Simulation summary

crystal & space group & case & theory & remark & result \\
\hline
bare AlN(10-10) & - & band of the antisymmetric Al-N stretch of N bonded to three Al and Si (mixed with the Si-C stretch of CH3 bonded to Al and Si; the lower in wavenumber of 2 such; one mode per cell) at the reacting site after the step SiMe3(NMe2) → SiMe3* + NMe2*, supercell cross-section 0.9 nm² & rev-vdW-DF2 & the product may have lower forms & harmonic vibrational frequency 596 cm-1 \\
OZn & - & complex formed by a Na atom occupying a Zn lattice site and a Si atom occupying a Zn lattice site (Na_Zn–Si_Zn), charge +1, C1 symmetry, local vibrational mode: the 4th highest of 4, mostly of atoms other than the defect's Si & r²SCAN & its lab check passed, but had no case like this & harmonic frequency 778 cm-1; harmonic LVM frequency ω with ³⁰Si instead of ²⁸Si as the defect Si atom 777 cm-1 \\
α-cristobalite SiO2(101) with 4.9 single silanols per nm² & - & band of the skeletal bend at C bonded to three C and Ru (mixed with the C-C stretch of CH3 bonded to C; the highest in wavenumber of 4 such; one mode per cell) at the reacting site after the step O-H* + Ru(EtCp)(dmpd) → O-Ru(dmpd)* + EtCpH (dmpd = 2,4-dimethylpentadienyl), 1.6 nm² cell & r²SCAN+rVV10 & such values missed their lab check in r2SCAN+rVV10; the product may have lower forms & harmonic vibrational frequency 874 cm-1 \\
2H-WS2 & P63/mmc & C on S's site next to a vacancy of W, 2H polytype, at the measured lattice, charge 0, C1 symmetry, local vibrational mode: the 3rd highest of 6 & r²SCAN & - & harmonic frequency 502 cm-1; vibrational frequency in the harmonic approximation with the defect's C labelled as ¹³C rather than ¹²C 487 cm-1; ω_harm (³²S → ³⁴S, one atom 1.79 Å from the defect C) 500 cm-1 \\